DFT results

Task: estimate the Stillinger-Weber (force field) result for HgZn3SeS3 (Pmm2).
Answer: Hill shear modulus 27.29 GPa, aggregate Young's modulus Y (VRH) 73.19 GPa, maximum phonon frequency at Γ (simulation cell) 448.5 cm^-1, Hill-averaged Poisson ratio 0.341, vL (polycrystal) 4.570 km s⁻¹ and aggregate shear-wave velocity VS 2.245 km s⁻¹